BaPd2Sb2 (space group P4/nmm), r2SCAN structure / r2SCAN + Boltzmann transport with a constant mean free path (remark: not checked against measurements) / Δρ$_⊥$/ρ$_0$ (orbital, averaged over three axes, Bλ = 100 T·nm): 4.0 % / Δρ$_⊥$/ρ$_0$ (orbital, averaged over three axes, Bλ = 1000 T·nm): 71 % / orbital magnetoresistance with field parallel to current (average of three axes, B times mean free path = 100 T nm): 1.9 % / orbital magnetoresistance with field parallel to current (average of three axes, B times mean free path = 1000 T nm): 20 %